[DFT-LDA] a parallel bilayer of ZrS2 on GaSe midway between AbbA BcA and AbbA CaB stacking, sites lettered from the bottom, anions in capitals, strained to a common lattice (remark: not checked against measurements): energy relative to AbbA BcA stacking = 22.86 meV per unit cell, interlayer spacing between the facing atomic planes = 3.072 Å, electrostatic potential step (vacuum above minus below) = -99.8 mV
[r2SCAN+rVV10] parallel bilayer of SnS2 on GaSe with its upper layer shifted 5/6 of the cell's long diagonal from AbbA AbC stacking, sites lettered from the bottom, anions in capitals, strained to a common lattice, AbbA BcA is at 1/3 (remark: not checked against measurements): energy relative to AbbA BcA stacking = 47.22 meV per unit cell, interlayer spacing between the facing atomic planes = 3.579 Å, electrostatic potential step (vacuum above minus below) = -23.5 mV
[rev-vdW-DF2] a parallel bilayer of ZrSe2 on GaSe midway between AbbA BcA and AbbA CaB stacking, sites lettered from the bottom, anions in capitals, strained to a common lattice (remark: not checked against measurements; sensitive to the choice of valence shells): energy relative to AbbA BcA stacking = 21.76 meV per unit cell, interlayer spacing between the facing atomic planes = 3.224 Å